Simulation summary

transition-state theory on r2SCAN+rVV10 gives the reaction Cl* + H* → HCl(g) (recombinative desorption) at the two atoms of one dimer (Ge-Cl and Ge-H) on otherwise clean Si(001)-2×1, with its top three layers of Ge (2.36 nm² cell) (remark: this method missed its lab check on barriers) a log10 of the rate constant of crossing the barrier in s⁻¹ (400 °C) of -0.6, a log10 of the rate constant of crossing the barrier in s⁻¹ (600 °C) of 2.6, a log10 of the rate constant of crossing the barrier in s⁻¹ (800 °C) of 4.6 and a log10 of the rate constant of crossing the barrier in s⁻¹ (1000 °C) of 6.0.
transition-state theory on r2SCAN+rVV10 predicts that the etch step (*O)SiF3 + HF(g) + NH3(g) → *OH + NH3(g) + SiF4(g) (HF breaking the last Si-O back bond, with NH3 as the proton's relay; once the site has reacted with 2 HF) on OH-terminated a-SiO2, 4.1 OH/nm² (1.45 nm² cell, Si site starting with 1.56, 1.57 and 1.57 Å bonds to F and one 1.60 Å bond to O) (remark: this method missed its lab check on barriers; one patch of a glass that a learned potential made; one site of one small amorphous model; the products lie above the transition state; the surface is metastable, as it has a lower form) has a log10 of the rate constant of crossing the barrier in s⁻¹ (from an intermediate, 25 °C) of 4.8, a log10 of the rate constant of crossing the barrier in s⁻¹ (from an intermediate, 250 °C) of 8.6 and a log10 of the rate constant of crossing the barrier in s⁻¹ (from an intermediate, 600 °C) of 10.6.
transition-state theory on RPBE//r2SCAN+rVV10 predicts that the etch step (*Si)SiH2Cl + HF(g) + H2O(g) → *SiH + H2O(g) + SiH2ClF(g) (HF breaking the last Si-Si back bond, with H2O as the proton's relay) on H-Si(111) surface with each top Si atom singly terminated (simulation cell of 1.15 nm²) (remark: r2SCAN+rVV10 missed its lab check on barriers) has a log10 of the rate constant of crossing the barrier in s⁻¹ (from the adsorbed state, 25 °C) of -10.8 and a log10 of the rate constant of crossing the barrier in s⁻¹ (from the adsorbed state, 250 °C) of -1.9.